DFT results

a free-standing (001) film of 6 cation layers cut from anatase (I41/amd) TiO2, at -2% biaxial strain, bare
functional: PBEsol on r²SCAN+rVV10 geometries
remark: not checked against measurements; these methods wrongly put other TiO2 phases below rutile
energy relative to the bulk rutile (P42/mnm) phase without strain: 247.6 meV per cation
energy of the equally strained crystal that it was cut from relative to the bulk rutile (P42/mnm) phase without strain: -43.3 meV per cation